Simulation summary

r2SCAN run on chalcopyrite AgGaS2 [I-42d], Cd substituting for Ga, 1 in 8 (remark: doubtful: the moment doesn't fit the electron count, so bands are partly filled on this k-mesh) finished: net μ_spin per cell = 0.889 Bohr magnetons, largest atomic spin magnetic moment = 0.042 Bohr magnetons
HISS run on Sr2VInAl2S8 [P-42m] finished: orientationally averaged effective hole mass (harmonic average) = 1.537 m0, Hill shear modulus = 19.91 GPa, E_VRH = 50.79 GPa, max. Γ phonon freq. (computed cell) = 493.9 cm⁻¹, largest atomic spin magnetic moment = 1.855 Bohr magnetons, enthalpy of mixing ΔH_mix from the P4/nbm end members SrVAlS4 and SrInAlS4 = 2.689 meV/atom
HISS run on Rb2PtAs2 [Cmcm], (100) face, slab thickness = 13.2 Å finished: calculated bandgap energy = 1.04 eV
SOGGA run on Cu4BiP10 [R3m] finished: electronic density of states near the Fermi level (within about 0.4 eV) = 0.159 states/eV per atom
PBEsol run on eta2-AlCu [C2/m], neutral Cu vacancy (site 1 of 3), 30-atom cell finished: electronic density of states near the Fermi level (within about 0.4 eV) = 0.211 states/eV per atom
HSE06+D3(BJ) run on PoBiBr [P3m1], sheet, 1 layer (remark: doubtful) finished: electron affinity (EA) = 3.70 eV
PBEsol run on anti-CdI2-type dititanium monoxide, N substituting for O (N_O), 5.56% N-doped finished: electronic density of states near the Fermi level (within about 0.4 eV) = 0.439 states/eV per atom
HSE06 run on Mg3Cd3La8Ge2 [I4/mmm] finished: calculated bandgap energy = 0.00 eV
PBEsol run on FePt2Ni [I-4m2], (100) face, slab thickness = 5.6 Å finished: electronic density of states near the Fermi level (within about 0.2 eV) = 1.238 states/eV per atom, largest atomic spin magnetic moment = 3.199 Bohr magnetons
HSE06 run on FeCo3Ni2 [P3m1] finished: magnetic moment per atom = 1.73 μ_B/atom
LDA run on C15 NbCr2 [Fd-3m], Bi substituting for Cr (Bi_Cr), substitution level 1/16 finished: electronic density of states near the Fermi level (within about 0.4 eV) = 1.060 states/eV per atom
SOGGA run on Ni9AlGe2 [P4/mmm] finished: electronic density of states near the Fermi level (within about 0.4 eV) = 0.881 states/eV per atom, spin polarisation near the Fermi level = -9.52 %, largest atomic spin magnetic moment = 0.137 Bohr magnetons
AM05 run on La2AgSi3 [Fmmm] finished: electronic density of states near the Fermi level (within about 0.4 eV) = 0.422 states/eV per atom
r2SCAN run on CsRbCd2P2 [P-3m1], (11-20) face, slab thickness = 6.6 Å finished: electron affinity (EA) = 2.78 eV
PBEsol run on BaRhGe3 [I4mm], (100) face, slab thickness = 9.0 Å finished: surface energy γ = 0.95 J m-2
HSE06 run on In3Al3P2As4 [P3m1], neutral In antisite on the Al site (In_Al) (next to 4 P), calculated in a cell of 48 atoms finished: calculated widest gap in the density of states around EF = 1.339 eV, calculated E_gap (HOMO-LUMO) = 1.339 eV